Within DFT-LDA, MoI2 (space group Cmce) is found to have a magnetic moment per atom of 0.0 μB per atom.

pyrite-type MnTe2 was studied in revPBE+D3 (remark: D3 may have made this false; in its own antiferromagnetic order), where its magnetic moment per atom equals 0.0 μB per atom.

Within DFT (PBE), Fe2VSn (space group Fm-3m) (remark: in its own antiferromagnetic order) is found to have a magnetic moment per atom of 0.0 μB per atom.

YbB6 (space group Pm-3m) was studied in RPBE, where its magnetic moment per atom equals 0.0 μB per atom.